r2SCAN+rVV10 predicts that SiH2(NHtBu)2 adsorbed on bare α-quartz SiO2(0001), closed by siloxane bridges (coverage 0.70 per nm², intact) (remark: not checked against measurements) has an E_ad (negative values indicate attraction to the surface) of -0.57 eV.